| crystal | case | functional | remark | ¹¹⁵In NMR quadrupolar coupling parameter C_Q [MHz] |
|---|---|---|---|---|
| a-InGaZnO4 (low density, 4.75 g/cc) | In atom (bonded to 5 O; 3.84 Å from the defect) at an O vacancy (charge 0; the missing O was bonded to 2 In and 1 Ga; nearest metals Ga at 1.9 Å, In at 1.9 Å, In at 2.4 Å, Zn at 3.3 Å and Zn at 3.4 Å) | LAK on r2SCAN geometries | such values missed their lab check, which had only other elements; a learned potential made the glass; the structure isn't a minimum in HSE06; the sign means little, as η is near 1 | 250 |